Calculated properties

Task: estimate the LAK result for HfTiO (space group No. 10).
Answer: DOS near E_F (about ±0.4 eV) 0.302 states/eV per atom

Task: estimate the SG4 result for Na16Ba6N (space group No. 229).
Answer: DOS near E_F (about ±0.4 eV) 0.817 states/eV per atom

Q: What does hybrid DFT (HSE06) give for iridium on the titanium site (Ir_Ti) in L12 titanium trialuminide (25% Ir)?
A: The DOS near E_F (about ±0.4 eV) is 0.309 states/eV per atom.

Q: What does DFT (r2SCAN) give for CaFe2BiO6 (space group R3)?
A: The DOS near E_F (about ±0.4 eV) is 0.196 states/eV per atom and the maximum spin magnetic moment on a single atom is 3.738 μ_B.